When V4AuAlSi2 (vanadium gold aluminum silicide) (space group P-6m2, hexagonal) is calculated with HSE06, the density of states within about 0.2 eV of the Fermi level is 0.356 states/eV per atom, the shear modulus (Hill average) is 50.59 GPa, the Young's modulus (Hill average) is 135.6 GPa, the elastic constant C11 is 174.5 GPa, the elastic constant C12 is 118.3 GPa and the elastic constant C13 is 115.1 GPa.
We ran AM05 on the Nb-Mo-Ru-Co compound NbMoRuCo (space group F-43m, cubic) (-1.2% uniaxial strain along [111]) and found that its density of states within about 0.2 eV of the Fermi level is 1.547 states/eV per atom, its mean Fermi velocity is 1.894 10⁵ m/s, its spin polarisation near the Fermi level is -29.20 % and its largest spin moment on one atom is 0.491 μB.
We ran PBEsol on the Ta-Ni compound Ta3Ni (space group Cmmm, orthorhombic) (at 8 GPa) and found that its density of states within about 0.2 eV of the Fermi level is 0.920 states/eV per atom and its mean Fermi velocity is 4.071 10⁵ m/s.
When the Ti-Ta-Co-Ir compound TiTaCo3Ir (space group R3m, rhombohedral) is calculated with PBEsol, the density of states within about 0.2 eV of the Fermi level is 1.483 states/eV per atom, the spin polarisation near the Fermi level is -1.10 % and the largest spin moment on one atom is 0.281 μB.
We ran WC on the Ag-In compound AgIn4 (space group I41/a, tetragonal) and found that its density of states within about 0.2 eV of the Fermi level is 0.440 states/eV per atom.
When Al3N2As (space group I-4m2) is calculated with TM, the density of states within about 0.2 eV of the Fermi level is 0.074 states/eV per atom.
When the Y-Ni-Cu-Zn compound YNiCuZn (space group R3m, rhombohedral) (+1% uniaxial strain along [11-20]) is calculated with SOGGA11, the density of states within about 0.2 eV of the Fermi level is 0.612 states/eV per atom, the mean Fermi velocity is 4.928 10⁵ m/s, the energy relative to the unstrained cell is 0.430 meV/atom and the uniaxial stress, positive in tension is 0.945 GPa.
When the Co-Pt-Ni-Al compound Co2PtNi2Al5 (space group P4mm, tetragonal) is calculated with r2SCAN, the density of states within about 0.2 eV of the Fermi level is 0.461 states/eV per atom.
We ran r2SCAN on CuCrTe2 (copper chromium telluride) (space group R-3m, rhombohedral) and found that its density of states within about 0.2 eV of the Fermi level is 0.084 states/eV per atom, its spin polarisation near the Fermi level is 88.07 %, its shear modulus (Hill average) is 13.26 GPa, its Young's modulus (Hill average) is 36.55 GPa, its elastic constant C11 is 67.34 GPa and its elastic constant C12 is 22.89 GPa.
When Gd2AgZn (space group P4/mmm) (+2% biaxial strain in the (001) plane) is calculated with HSE06, the density of states within about 0.2 eV of the Fermi level is 0.581 states/eV per atom, the spin polarisation near the Fermi level is 17.56 %, the largest spin moment on one atom is 7.340 μB, the energy relative to the unstrained cell is 5.529 meV/atom and the mean in-plane stress, positive in tension is 1.703 GPa.
We ran LDA on the Ta-Ir-Co compound Ta2Ir5Co (space group Amm2, orthorhombic) (-1% biaxial strain in the (001) plane) and found that its density of states within about 0.2 eV of the Fermi level is 0.488 states/eV per atom.
We ran LDA on the Ni-Al compound Ni8Al (space group I4/mmm, tetragonal) and found that its density of states within about 0.2 eV of the Fermi level is 1.489 states/eV per atom, its spin polarisation near the Fermi level is -46.47 % and its largest spin moment on one atom is 0.357 μB.